crystal & space group & method & result \\
\hline
La2Zn3Ga5 & Ibam, No. 72 & r2SCAN & resistivity times mean free path along worst axis 29.3 ×10⁻¹⁶ Ω m² \\
Pd8GeBi2 & C2/m, No. 12 & r2SCAN & resistivity times mean free path along worst axis 24.0 ×10⁻¹⁶ Ω m² \\
Zr2Ti5Co2Ni & P4/mbm & r2SCAN & resistivity times mean free path along worst axis 25.1 ×10⁻¹⁶ Ω m²; spin polarisation of current -1 % \\
La2Ni3RhAs4 & P-4m2, No. 115 & r2SCAN & resistivity times mean free path along worst axis 41.0 ×10⁻¹⁶ Ω m²; spin polarisation of current 46 % \\
LaAmO4 & R-3m, No. 166 & r2SCAN & resistivity times mean free path along worst axis 935 ×10⁻¹⁶ Ω m²; spin polarisation of current 100 % \\
Hf2Ni2Cu3 & C2/m & r2SCAN & resistivity times mean free path along worst axis 15.9 ×10⁻¹⁶ Ω m² \\
Sc2Au8Zn & Immm, No. 71 & r2SCAN & resistivity times mean free path along worst axis 22.8 ×10⁻¹⁶ Ω m² \\
FeRh4Zn2Ge & P4/mmm & r2SCAN & resistivity times mean free path along worst axis 25.9 ×10⁻¹⁶ Ω m²; spin polarisation of current 39 % \\
Pd6Cu2Ag & Fmmm, No. 69 & r2SCAN & resistivity times mean free path along worst axis 11.5 ×10⁻¹⁶ Ω m² \\
BaCu2Ag & R-3m, No. 166 & r2SCAN & resistivity times mean free path along worst axis 31.9 ×10⁻¹⁶ Ω m² \\
ZrPt5Zn4 & P4/mmm, No. 123 & r2SCAN & resistivity times mean free path along worst axis 21.2 ×10⁻¹⁶ Ω m²; spin polarisation of current 5 % \\
VMnPd2 & P4/mmm, No. 123 & r2SCAN & resistivity times mean free path along worst axis 13.4 ×10⁻¹⁶ Ω m²; spin polarisation of current -22 % \\
Ba2CuAg & Amm2, No. 38 & r2SCAN & resistivity times mean free path along worst axis 28.9 ×10⁻¹⁶ Ω m² \\
Zr5Fe4Rh & P4/mmm, No. 123 & r2SCAN & resistivity times mean free path along worst axis 31.7 ×10⁻¹⁶ Ω m²; spin polarisation of current 35 % \\
Pd2CuZn & P4/mmm, No. 123 & r2SCAN & resistivity times mean free path along worst axis 16.3 ×10⁻¹⁶ Ω m² \\
Ti2Ni2Cu2InAl & P-4m2, No. 115 & r2SCAN & resistivity times mean free path along worst axis 18.6 ×10⁻¹⁶ Ω m² \\
Mg2PtIrO8 & Cmmm, No. 65 & r2SCAN & resistivity times mean free path along worst axis 79.4 ×10⁻¹⁶ Ω m² \\
TcIr & P-6m2, No. 187 & r2SCAN & resistivity times mean free path along worst axis 5.90 ×10⁻¹⁶ Ω m² \\
Zr2Pd9Ge & P4/mmm, No. 123 & r2SCAN & resistivity times mean free path along worst axis 124 ×10⁻¹⁶ Ω m² \\
NdRhIn & P-62m, No. 189 & r2SCAN & resistivity times mean free path along worst axis 24.5 ×10⁻¹⁶ Ω m² \\
Sc4Ga3Sn & Imm2 & r2SCAN & resistivity times mean free path along worst axis 26.4 ×10⁻¹⁶ Ω m² \\
Hf6SnSb2 & P-62m, No. 189 & r2SCAN & resistivity times mean free path along worst axis 59.5 ×10⁻¹⁶ Ω m² \\
Sc3P2Te & P-3m1 & r2SCAN & resistivity times mean free path along worst axis 129 ×10⁻¹⁶ Ω m² \\
GeSiSe3 & P-31m & r2SCAN+rVV10 & resistivity times mean free path along worst axis 39.3 ×10⁻¹⁶ Ω m² \\
La2Ce3YN6 & C2/m, No. 12 & r2SCAN & resistivity times mean free path along worst axis 41.6 ×10⁻¹⁶ Ω m² \\
Th6PdSb2 & P-62m, No. 189 & r2SCAN+rVV10 & resistivity times mean free path along worst axis 30.1 ×10⁻¹⁶ Ω m² \\
Ti6RuZn5 & Cmmm, No. 65 & r2SCAN & resistivity times mean free path along worst axis 106 ×10⁻¹⁶ Ω m² \\
Cu3Mn3Se8 & R-3m, No. 166 & r2SCAN & resistivity times mean free path along worst axis 23.6 ×10⁻¹⁶ Ω m²; spin polarisation of current 51 % \\
Ag2AuIn & I-4m2, No. 119 & r2SCAN & resistivity times mean free path along worst axis 9.84 ×10⁻¹⁶ Ω m² \\
Ta4MnCo & I422, No. 97 & r2SCAN & resistivity times mean free path along worst axis 15.7 ×10⁻¹⁶ Ω m²; spin polarisation of current 17 % \\
CaLa2MgRu & P4/mmm, No. 123 & r2SCAN & resistivity times mean free path along worst axis 28.5 ×10⁻¹⁶ Ω m² \\
BaMg3In2 & P6_3/mmc, No. 194 & r2SCAN & resistivity times mean free path along worst axis 19.8 ×10⁻¹⁶ Ω m² \\